We ran transition-state theory on r²SCAN+rVV10 on the ligand transfer O* + Hacac → O-H* + acac*, which hands acac to a top Ti atom (originally bonded to 5 O) on bare anatase TiO2(101) (1.55 nm² cell) (remark: not checked against measurements; a lower path may exist) and found that its log10 of the surface reaction rate constant in s⁻¹ at 150 °C, from the adsorbed state is 9.6, its log10 of the surface reaction rate constant in s⁻¹ at 250 °C, from the adsorbed state is 10.3 and its log10 of the surface reaction rate constant in s⁻¹ at 350 °C, from the adsorbed state is 10.7.
We ran HSE06 on r²SCAN geometries on a Zn atom (bonded to 4 O; to 3 O without the defect; 2.80 Å from the defect) at an O vacancy (charge +2; the missing O was bonded to 2 In and 2 Zn; nearest metals In at 1.6 Å, Zn at 2.8 Å, In at 2.8 Å, Zn at 3.2 Å and Zn at 3.2 Å) in amorphous In-Zn-O with In:Zn = 1:3 (remark: such values missed their lab check; a learned potential made the glass; includes a lasting rearrangement of the glass) and found that its QCC C_Q for Zn-67 is 25.0 MHz.
When a Ga atom (bonded to 4 O; 3.87 Å from the defect) at an O vacancy holding one H (charge -1; as H on metal; the missing O was bonded to 3 Ga; nearest metals Ga at 1.4 Å, In at 2.1 Å, Zn at 2.4 Å, Ga at 3.3 Å and Ga at 3.4 Å) in amorphous InGaZnO_x (In/Ga/Zn molar ratio 1/3/2) is calculated with HSE06 on r²SCAN geometries (remark: such values missed their lab check; a learned potential made the glass; metals trap two of the electrons, and in HSE06 such forms are almost never as stable as charge +1), the gallium-71 quadrupolar coupling C_Q is 11.4 MHz.
We ran rev-vdW-DF2 on the elementary step cyclo[C(CH2CH3)(SiH3)CHCHCHCH]* ⟶ cyclo[C(CH2CH3)(SiH2)CHCHCHCH]* + H* on the Ru/Si-terminated (110) facet of RuSi in the CsCl structure (remark: not checked against measurements) and found that its reaction energy E_rxn, non-interacting separate adsorbates is -0.04 eV.
We ran r²SCAN+rVV10 on one Cr atom on suspended graphene with a C mono-vacancy under 2% tensile biaxial strain (adsorbed state, 71-atom supercell of the sheet) and found that its E_vac − E_F on the atom's side is 4.00 eV.
We ran r²SCAN+rVV10 on a single Ni adatom on bare AlN(10-10) (remark: functionals disagree on its spin) and found that its nearest N neighbor distance at the minimum-energy binding site is 2.05 angstrom, its height h at the preferred adsorption site, above the top atom of the clean surface is 1.36 angstrom, its Bader charge at the preferred adsorption site is -0.06 e and its abs(μ_spin) on the adatom (Hirshfeld, lowest site) is 1.42 μB.
When oxygen vacancy (V_O) in amorphous indium gallium zinc oxide with In:Ga:Zn = 1:3:6 (independent structural model 5 with 154 atoms) is calculated with r²SCAN + transition-state theory (remark: a learned potential made the glass; not checked against measurements), the log10 D (cm²/s) at 100 °C, E_F at the CBM, with trapping in charge state 0 is -22.7, the log10 D (cm²/s) at 200 °C, E_F at the CBM, with trapping in charge state 0 is -18.1, the log10 D (cm²/s) at 300 °C, E_F at the CBM, with trapping in charge state 0 is -15.1 and the log10 D (cm²/s) at 400 °C, E_F at the CBM, with trapping in charge state 0 is -13.1.
When interstitial Si in cubic BAs (F-43m) (charge +2, no free-carrier scattering, 1e20 defects/cm³) is calculated with r²SCAN + T-matrix and Boltzmann transport (remark: this method missed its lab check on dopants that give free carriers), the κ_lat at room temperature with defect-induced IFC changes alone (defect mass set to zero) is 141 W m⁻¹ K⁻¹.